Calculated properties

Crystal & Symmetry & Case & Functional & n-type Seebeck coefficient S (n = 10²¹ cm⁻³, T = 600 K, τ⁻¹ ∝ DOS) [uV/K] & Seebeck coefficient at 600 K and a hole concentration of 10²¹ cm⁻³ with a scattering rate proportional to the density of states [uV/K] \\
\hline
full-Heusler Fe$_2$TiGe & Fm$\bar{3}$m, #225 & temperature: 600, bands: hse06, doping: 21 & Boltzmann transport with scattering in proportion to the density of states (r2SCAN's bands fitted to HSE06's, with spin-orbit coupling) & -268 & 38 \\
SrO$_2$ (strontium dioxide) & C2/c, #15 & - & Boltzmann transport with scattering in proportion to the density of states (r2SCAN's bands fitted to HSE06's, with spin-orbit coupling) & -121 & 202 \\
marcasite ferrous disulfide & Pnnm, #58 & temperature: 600, doping: 21 & scattering in proportion to the density of states in r2SCAN with spin-orbit coupling & -176 & 83 \\
pyrite-type platinum diphosphide & Pa$\bar{3}$, #205 & - & Boltzmann transport with scattering in proportion to the density of states (r2SCAN's bands fitted to HSE06's, with spin-orbit coupling) & -6 & 37 \\
CsLaTe$_2$ & R$\bar{3}$m, #166 & temperature: 600, bands: hse06, doping: 21 & Boltzmann transport with scattering in proportion to the density of states (r2SCAN's bands fitted to HSE06's, with spin-orbit coupling) & -34 & 0.0 \\
CoGeTe & Pbca, #61 & temperature: 600, bands: hse06, doping: 21 & Boltzmann transport with scattering in proportion to the density of states (r2SCAN's bands fitted to HSE06's, with spin-orbit coupling) & -22 & 7 \\
KHf2SbS6 & P-31m & temperature: 600, bands: hse06, doping: 21 & Boltzmann transport with scattering in proportion to the density of states (r2SCAN's bands fitted to HSE06's, with spin-orbit coupling) & -116 & 141 \\
Zr2FeNiSb2 & I-42d & temperature: 600, doping: 21 & scattering in proportion to the density of states in r2SCAN with spin-orbit coupling & -52 & 180 \\
CsRhTe2 & P63/mmc & temperature: 600, bands: hse06, doping: 21 & Boltzmann transport with scattering in proportion to the density of states (r2SCAN's bands fitted to HSE06's, with spin-orbit coupling) & 5 & 77 \\
ZnNiO3 & R-3 & temperature: 600, bands: hse06, doping: 21 & Boltzmann transport with scattering in proportion to the density of states (r2SCAN's bands fitted to HSE06's, with spin-orbit coupling) & -179 & 269 \\
Sc$_4$O$_4$Se$_3$ & Amm2, #38 & - & Boltzmann transport with scattering in proportion to the density of states (r2SCAN's bands fitted to HSE06's, with spin-orbit coupling) & -26 & 47 \\
Li$_3$Ti$_5$Co$_3$Ni$_2$Ge$_5$ & C2, #5 & - & Boltzmann transport with scattering in proportion to the density of states (r2SCAN's bands fitted to HSE06's, with spin-orbit coupling) & -84 & 192 \\
CaTe$_2$ & Pa$\bar{3}$, #205 & temperature: 600, bands: hse06, doping: 21 & Boltzmann transport with scattering in proportion to the density of states (r2SCAN's bands fitted to HSE06's, with spin-orbit coupling) & -171 & 181 \\
Cs3RbAuCl3 & Pm-3m & temperature: 600, bands: hse06, doping: 21 & Boltzmann transport with scattering in proportion to the density of states (r2SCAN's bands fitted to HSE06's, without spin-orbit coupling) & -112 & 3 \\
orpiment (arsenious sulfide) & - & temperature: 600, bands: hse06, doping: 21 & Boltzmann transport with scattering in proportion to the density of states (r2SCAN's bands fitted to HSE06's, with spin-orbit coupling) & -122 & 37 \\
β-platinic oxide & - & temperature: 600, doping: 21 & scattering in proportion to the density of states in r2SCAN with spin-orbit coupling & -219 & 168 \\
Cs$_2$NiTe$_2$ & Cmmm, #65 & temperature: 600, bands: hse06, doping: 21 & Boltzmann transport with scattering in proportion to the density of states (r2SCAN's bands fitted to HSE06's, with spin-orbit coupling) & -92 & 27 \\
LiCuO$_2$ & C2/m, #12 & temperature: 600, bands: hse06, doping: 21 & Boltzmann transport with scattering in proportion to the density of states (r2SCAN's bands fitted to HSE06's, with spin-orbit coupling) & -126 & 134 \\
BaI$_2$ (barium diiodide) & Pa$\bar{3}$, #205 & temperature: 600, bands: hse06, doping: 21 & Boltzmann transport with scattering in proportion to the density of states (r2SCAN's bands fitted to HSE06's, with spin-orbit coupling) & 2 & 58 \\
AgP$_3$Se$_6$ & C2, #5 & - & Boltzmann transport with scattering in proportion to the density of states (r2SCAN's bands fitted to HSE06's, with spin-orbit coupling) & -13 & -8 \\
Li$_3$ScTi$_4$Co$_2$Ni$_3$Ge$_5$ & P1, #1 & - & Boltzmann transport with scattering in proportion to the density of states (r2SCAN's bands fitted to HSE06's, with spin-orbit coupling) & -71 & 105 \\